Calculated properties

r2SCAN gives an O atom (bonded to 2 In, 1 Ga and 1 Zn at 1.94 to 2.32 Å) in InGaZnO4 in the amorphous phase (quenched, defect-free, sample ID 1) (remark: such values missed their lab check; a learned potential made the glass) a C_Q(¹⁷O) of -3.26 MHz and an asymmetry η_Q of the quadrupole coupling tensor of 0.20.